Simulation summary

## rutile TiO2 with 2 Al_Ti and 1 V_O per 16-f.u. cell, lowest arrangement found, (001) film at -2% biaxial strain, space group Fmm2, the ideal rutile cell's axes a ≤ b
PBEsol on r²SCAN+rVV10 geometries results
remark: not checked against measurements; the rutile cell can't hold a distortion that may lower it
average Born effective charge of Al along the a axis: 3.92 e
⟨Z*bb⟩ of Al: 3.92 e
avg. Al Born effective charge (BEC, cc component): 3.45 e
average Born effective charge of Ti along the a axis: 5.66 e
⟨Z*bb⟩ of Ti: 5.66 e
avg. Ti Born effective charge (BEC, cc component): 7.07 e